When BeCd3Se2Te2 in Cmm2 is calculated with r2SCAN, the conduction-band effective mass is 0.13 mₑ.
When CaMgSi in #216 is calculated with PBEsol, the conduction-band effective mass is 0.34 mₑ.
We ran BEEF-vdW on NaBrF2 in #194 and found that its conduction-band effective mass is 0.89 mₑ.
When Zn2SiO4 in #121 is calculated with HSE06, the conduction-band effective mass is 0.38 mₑ.
When Mg2SrBr6 in #189 is calculated with AM05, the conduction-band effective mass is 0.26 mₑ.
When InAl2GaTeSe3 in #8 is calculated with HSE06+D3(BJ) (remark: doubtful), the conduction-band effective mass is 0.34 mₑ.
We ran optPBE-vdW on RbBaAs in #194 (remark: doubtful) and found that its conduction-band effective mass is 0.19 mₑ.
We ran N12 on InPS3Se in #1 and found that its conduction-band effective mass is 0.40 mₑ.
When Zr3S2Se4 in #156 is calculated with rVV10, the conduction-band effective mass is 0.54 mₑ.
When RaIn2Br6 in R3 is calculated with HSE06+D3(BJ), the conduction-band effective mass is 0.94 mₑ.
We ran PBEsol on KAuSeS in #26 and found that its conduction-band effective mass is 0.64 mₑ.
When Ba3SrSi2S8 in #5 is calculated with HISS, the conduction-band effective mass is 0.88 mₑ.
We ran PBEsol on MgPtO3 in Cmcm (remark: doubtful) and found that its conduction-band effective mass is 1.19 mₑ.
When CaHgC4N4S4 in I-4 is calculated with rVV10, the conduction-band effective mass is 1.40 mₑ.
We ran PBEsol on Li2ReBr4Cl2 in #2 (remark: not the ground state; doubtful) and found that its conduction-band effective mass is 1.70 mₑ.
We ran HSE06 on LiBS2 in #122 and found that its conduction-band effective mass is 0.40 mₑ.
We ran mBJ on MgCdSeS in #109 (remark: doubtful) and found that its conduction-band effective mass is 0.32 mₑ.
When ordered Ge0.9Si0.1 in #82 is calculated with PBEsol (remark: doubtful: the gap is so narrow that the bands may be inverted), the conduction-band effective mass is 0.11 mₑ.
When Be2Cd2HgSe5 in #160 is calculated with PBEsol (remark: doubtful: the gap is so narrow that the bands may be inverted), the conduction-band effective mass is 0.06 mₑ.
We ran PBEsol on CaGaAlS4 in #63 and found that its conduction-band effective mass is 0.49 mₑ.
We ran r²SCAN+D3(BJ) on YHBrI in #186 and found that its conduction-band effective mass is 0.92 mₑ.
We ran r²SCAN+D3(BJ)-ATM on SrCaSn2N4 in #99 and found that its conduction-band effective mass is 0.25 mₑ.
When GaAlInB2N5 in #8 is calculated with PBEsol, the conduction-band effective mass is 0.36 mₑ.
We ran optB88-vdW on PbHgSe2 in #156 and found that its conduction-band effective mass is 0.15 mₑ.